Simulation summary

intermediate of the gas-phase ligand exchange Ti(N(CH3)2)3Cp + AlH3 → TiH(N(CH3)2)3 + AlH2Cp, S = 0, new bonds formed and old bonds not yet broken | ωB97X-D3(BJ) | Ti-C internuclear distance for the bond broken in going from reactants to products: 2.82 Å | MBO of the Ti–C bond that breaks in the reaction: 0.41 | Al-H internuclear distance for the bond broken in going from reactants to products: 1.66 Å | MBO of the Al–H bond that breaks in the reaction: 0.52 | Ti–H distance (bond formed in the reaction): 1.86 Å | Mayer bond order of the Ti–H bond formed in the reaction: 0.45
metathesis reaction Ti(CH3)Cl3 + AlH(CH3)2 → TiHCl3 + Al(CH3)3 in the gas phase | ωB97X-D3(BJ) | length of the reacting Ti–C bond in the first reactant: 2.01 Å | first-reactant Mayer bond order for the Ti–C bond that undergoes reaction: 1.20 | Hirshfeld charge of Ti in the first reactant: 0.45 e | r(Al-H) for the reacting bond of reactant 2: 1.59 Å | Mayer bond order of the second reactant's reacting aluminum–hydrogen bond: 0.94 | Hirshfeld atomic charge q(Al) in the second reactant: 0.55 e